Calculated properties

At the r²SCAN level, Ti8VCr3Sn4 (space group P-43m) shows a modulus of rigidity of 54 GPa and a Young's modulus of 139 GPa.